Calculated properties

| formula | symmetry | method | mixing enthalpy with respect to I-4 SrCaW<sub>2</sub>O<sub>8</sub> and I-4 SrCaMo<sub>2</sub>O<sub>8</sub> [meV atom⁻¹] |
|---|---|---|---|
| SrCaMoWO<sub>8</sub> | I-4 | PBE | -0.386 |